At the r2SCAN meta-GGA level, CrRuIr<sub>4</sub> (C2/m) shows a Cr 3d partial density of states at the Fermi level per eV per Cr atom of 0.81, a Ru 4d partial density of states at the Fermi level per eV per Ru atom of 0.82 and an Ir 5d partial density of states at the Fermi level per eV per Ir atom of 0.87.
At the r2SCAN meta-GGA level, Ca<sub>4</sub>Au<sub>5</sub>Si<sub>3</sub> (Cm) shows a Ca 3d partial density of states at the Fermi level per eV per Ca atom of 0.36, an Au 5d partial density of states at the Fermi level per eV per Au atom of 0.069 and a Si 3p partial density of states at the Fermi level per eV per Si atom of 0.39.
According to r2SCAN meta-GGA, Rh2TiAl (I4/mmm) has a Rh 4d partial density of states at the Fermi level per eV per Rh atom of 0.29, a Ti 3d partial density of states at the Fermi level per eV per Ti atom of 0.43 and an Al 3p partial density of states at the Fermi level per eV per Al atom of 0.17.
At the r2SCAN meta-GGA level, Ni<sub>5</sub>ZnS (P4/mmm) shows a Ni 3d partial density of states at the Fermi level per eV per Ni atom of 0.29, a Zn 3d partial density of states at the Fermi level per eV per Zn atom of 0.002 and a S 3p partial density of states at the Fermi level per eV per S atom of 0.17.
According to r2SCAN meta-GGA, Pd<sub>2</sub>TiIn (P4/mmm) has a Pd 4d partial density of states at the Fermi level per eV per Pd atom of 0.19, a Ti 3d partial density of states at the Fermi level per eV per Ti atom of 1.00, an In 5s partial density of states at the Fermi level per eV per In atom of 0.054 and an In 5p partial density of states at the Fermi level per eV per In atom of 0.32.
According to r2SCAN+rVV10, La<sub>4</sub>C<sub>2</sub>Cl<sub>5</sub> (Immm) has a La 5d partial density of states at the Fermi level per eV per La atom of 0.42, a La 4f partial density of states at the Fermi level per eV per La atom of 0.034, a C 2p partial density of states at the Fermi level per eV per C atom of 0.013 and a Cl 3p partial density of states at the Fermi level per eV per Cl atom of 0.027.
At the r2SCAN meta-GGA level, La<sub>2</sub>CuIn (Fm-3m) shows a La 5d partial density of states at the Fermi level per eV per La atom of 1.11, a La 4f partial density of states at the Fermi level per eV per La atom of 0.092, a Cu 3d partial density of states at the Fermi level per eV per Cu atom of 0.19, an In 5s partial density of states at the Fermi level per eV per In atom of 0.029 and an In 5p partial density of states at the Fermi level per eV per In atom of 0.68.
At the r2SCAN meta-GGA level, LaAu<sub>2</sub>GaGe (P4/nmm) shows a La 5d partial density of states at the Fermi level per eV per La atom of 0.58, a La 4f partial density of states at the Fermi level per eV per La atom of 0.10, an Au 5d partial density of states at the Fermi level per eV per Au atom of 0.089, a Ga 4s partial density of states at the Fermi level per eV per Ga atom of 0.050, a Ga 4p partial density of states at the Fermi level per eV per Ga atom of 0.27 and a Ge 4s partial density of states at the Fermi level per eV per Ge atom of 0.036.